Computed values

Cd4 S1 Se2 Sn1 Te2 (No. 12) by PBEsol -> density of states within about 0.2 eV of the Fermi level 0.160 states/eV per atom
Cr4 Ta5 W1 (No. 123) by PBEsol+SOC -> density of states within about 0.2 eV of the Fermi level 0.976 states/eV per atom
Ir4 Pd3 V1 (No. 139) by BLYP -> density of states within about 0.2 eV of the Fermi level 0.924 states/eV per atom
C1 In1 Sc2 Sn1 (No. 123), on the lattice of AgSc2CSn by vdW-DF -> density of states within about 0.2 eV of the Fermi level 0.397 states/eV per atom
Pt2 Si3 (No. 194), at 12 GPa by TASK -> density of states within about 0.2 eV of the Fermi level 0.203 states/eV per atom
Au1 Pt4 Tb1 (No. 216) by HSE06 -> density of states within about 0.2 eV of the Fermi level 0.328 states/eV per atom, spin polarisation near the Fermi level -3.06 %, largest spin moment on one atom 5.927 μB
L12 PtNi3 by r²SCAN (remark: doubtful: the cells may be in different spin or electronic states, so their differences needn't come from the stated change) -> density of states within about 0.2 eV of the Fermi level 1.249 states/eV per atom, mean Fermi velocity 2.936 10⁵ m/s, spin polarisation near the Fermi level -75.04 %
Mn1 S6 V2 (No. 12) by LDA -> density of states within about 0.2 eV of the Fermi level 0.351 states/eV per atom, spin polarisation near the Fermi level -18.87 %, largest spin moment on one atom 1.173 μB
Cu3 Mg1 S2 Se2 (No. 160) by PBEsol -> density of states within about 0.2 eV of the Fermi level 0.681 states/eV per atom
Ag2 Se1 Te2 (No. 12), -1.5% biaxial strain in the (001) plane by LAK -> density of states within about 0.2 eV of the Fermi level 0.488 states/eV per atom
B2 Ti1 (No. 166) by r²SCAN -> density of states within about 0.2 eV of the Fermi level 0.327 states/eV per atom
NbTi2O6 (P312) by LDA (remark: doubtful: the cells may be in different spin or electronic states, so their differences needn't come from the stated change) -> density of states within about 0.2 eV of the Fermi level 0.647 states/eV per atom